Simulation summary

Q: What does r²SCAN give for SrBaSiS₄ (Pnma)?
A: The total magnetic moment per atom is 0.0 μB per atom.

Q: What does r²SCAN give for Pa₃SbN₄ (P4/mmm)?
A: The formation energy per atom is -1.9 eV/atom.

Task: estimate the r²SCAN result for Al₄Hf₁₂C₉ (P-31m).
Answer: volumetric mass density 10.81 g cm⁻³, decomposition energy (negative if stable) 89 meV/atom, cohesive energy per atom 7.21 eV/atom and density of states at the Fermi energy 0.23 per eV per atom

Task: estimate the r2SCAN+D3 result for Mo₃SeF₂₄ (Fm-3m).
Answer: total magnetic moment per atom 0.0 μB per atom

Task: estimate the r²SCAN result for VTa₃C₄ (Pm-3m).
Answer: volumetric mass density 12.38 g cm⁻³, decomposition energy (negative if stable) 18 meV/atom, cohesive energy per atom 7.99 eV/atom and density of states at the Fermi energy 0.32 per eV per atom

Q: What does r²SCAN give for hexagonal GaYO₃ (P6₃cm)?
A: The volumetric mass density is 5.58 g cm⁻³, the decomposition energy (negative if stable) is 38 meV/atom and the cohesive energy per atom is 6.09 eV/atom.

Task: estimate the r²SCAN result for Al₃BeZr₂(02-21) (R-3m).
Answer: work function Φ 4.0 eV

Q: What does band alignment in G0W0 (on r2SCAN's bands) give for AlScTeO₆(110) (P4₂nm)?
A: The E_vac − E_CBM (G0W0, most stable face) is 4.43 eV.

Q: What does r²SCAN give for the (201) surface of Sc5CoGa2 (Pbam)?
A: The surface energy is 1.3 J/m2.

Q: What does r2SCAN+rVV10 give for an interstitial H atom in In₄PbTe₃ (I4/mcm) (remark: in a cell of 16 atoms)?
A: The lattice volume expansion due to a single hydrogen interstitial is 23.9 Å³.

Task: estimate the r²SCAN result for the (101) surface of Ca5Al2 (Ibam).
Answer: work function Φ 2.9 eV

Q: What does r²SCAN give for Na8Si7O18 (R-3m)?
A: The volumetric mass density is 3.02 g cm⁻³, the decomposition energy (negative if stable) is 30 meV/atom and the cohesive energy per atom is 5.47 eV/atom.

Q: What does HSE give for PaLa₃O₇ (Cmcm)?
A: The mean atomic volume is 16 Å^3/atom.

Q: What does r²SCAN give for zirconium(IV) nitride(201) (Pnma) (remark: may be polar)?
A: The surface energy is 1.9 J/m2.

Q: What does r2SCAN+rVV10 give for In₂CdSe₃S (R-3m)?
A: The shear modulus is 20 GPa and the Young's modulus E is 54 GPa.

Task: estimate the r²SCAN result for SrCs₂Br₄ (Cmce).
Answer: mean atomic volume 45 Å^3/atom

Q: What does r2SCANh give for Zn₂Cd₂PS₂Br (P2₁)?
A: The computed E_g (direct) is 1.73 eV, the volumetric mass density is 4.56 g cm⁻³ and the decomposition energy (negative if stable) is 68 meV/atom.

Q: What does r²SCAN give for AlPt₈Ti₇Si₈ (F-43m)?
A: The volumetric mass density is 8.84 g cm⁻³, the decomposition energy (negative if stable) is 36 meV/atom, the cohesive energy per atom is 5.96 eV/atom and the density of states at the Fermi energy is 0.44 per eV per atom.

Task: estimate the r²SCAN result for Ag12RuO4(PO4)3 (F222).
Answer: mean atomic volume 14 Å^3/atom

Q: What does r2SCAN+U give for Al₂NdCeO₆ (R32) (remark: 4f moments left out; the magnetic order is undecided)?
A: The site magnetic moment (max.) is 0.95 μ_B, the magnetic polarization J is 0.11 T and the ferromagnetic stabilization energy relative to the lowest competing magnetic order is 0.0 meV per magnetic atom.

Task: estimate the r²SCAN result for Pt₃Th (P6₃/mmc).
Answer: Wulff shape elongation 1, Wulff shape flatness 1.05, percentage area of the main crystallographic form in the equilibrium habit 32 %, weighted surface energy of the Wulff shape 1.56 J/m2, formation energy of a 5 nm nanoparticle -0.919 eV/atom and sphericity (Wulff construction) 0.94

Q: What does r²SCAN give for Ni24Ir5 (I-43m)?
A: The mean atomic volume is 11 Å^3/atom.

Q: What does r²SCAN give for Zn₄Pt₉Ni₂Mg (Pmmm)?
A: The mean atomic volume is 14 Å^3/atom.

Q: What does r2SCAN+rVV10 give for InAsSe3 (P21/m)?
A: The computed E_gap is 0.5 eV.